Within r2SCAN, Sc<sub>2</sub>Ni<sub>9</sub>Al in #123 is found to have an ε′(633 nm) of -5.5 and an imaginary permittivity ε″ at 633 nm of 34.
Within r2SCAN, Pb<sub>2</sub>HgF<sub>6</sub> in #71 is found to have an average Bader volume per Pb atom of 20.7 Å^3, an average Bader volume per Hg atom of 17.9 Å^3 and an average Bader volume per F atom of 14.2 Å^3.